1. (001) NbIr surface (Pmma), 9.6 Å thick film: DFT-PBEsol density of states within about 0.4 eV of the Fermi energy 0.937 states/eV per atom
2. Y5Ge2O12 (C2/m), Se substituting for O (site 3 of 4), 1 in 24: DFT-PBEsol density of states within about 0.4 eV of the Fermi energy 0.000 states/eV per atom
3. MgRh4Al3 (P4/mmm), neutral He interstitial defect (He(i)), periodic cell with 32 atoms: v2-sregTM density of states within about 0.4 eV of the Fermi energy 0.198 states/eV per atom
4. FeCo7Ni2 (P-1), Au substitutional on Co (AuCo) (next to 9 Co, 1 Fe and 2 Ni), 1/21 substitution: vdW-DF-C09 density of states within about 0.4 eV of the Fermi energy 1.129 states/eV per atom, spin polarization around the Fermi energy -58.89 %, net spin magnetization integrated over the cell 43.92 Bohr magnetons, largest on-site spin moment 2.614 Bohr magnetons
5. Zr2Ti3Ni2 (C2/m), Co substituting for Ni, 1 in 8: DFT-PBEsol density of states within about 0.4 eV of the Fermi energy 1.176 states/eV per atom
6. Au4Ag3CdIn (Cm): LDA (VWN) density of states within about 0.4 eV of the Fermi energy 0.306 states/eV per atom
7. Pd3Ge (I4/mcm), neutral Ge vacancy, 32-atom cell: DFT-HSE06 density of states within about 0.4 eV of the Fermi energy 0.353 states/eV per atom
8. Mg4NiCu2 (R-3m), Zn substitutional on Ni (ZnNi), 1/4 substitution: r2SCAN+rVV10 density of states within about 0.4 eV of the Fermi energy 0.333 states/eV per atom
9. Ba2Nb5O9 (P4/mmm), Ru substitutional on Nb (RuNb) (5-fold site), 1/10 substitution: DFT-PBEsol density of states within about 0.4 eV of the Fermi energy 0.230 states/eV per atom
10. Ta3MoAs3P (Cm), neutral Ta vacancy (VTa) (site 1 of 3), periodic cell with 24 atoms: SOGGA density of states within about 0.4 eV of the Fermi energy 0.362 states/eV per atom
11. La3Rh2 (R-3), neutral Rh vacancy (VRh), periodic cell with 30 atoms: DFT-HSE06 density of states within about 0.4 eV of the Fermi energy 0.680 states/eV per atom
12. BaPtZn (P63/mmc), Al substituting for Zn, 25% Al: DFT-HSE06 density of states within about 0.4 eV of the Fermi energy 0.440 states/eV per atom